LAK on r2SCAN geometries predicts that an O atom (bonded to 2 Ga and 1 Zn at 1.86 to 2.04 Å) in amorphous InGaZnO4 of low density (5.24 g/cm³) (defect-free, quenched sample 4) (remark: such values missed their lab check; a learned potential made the glass) has a ¹⁷O C_Q of 5.78 MHz.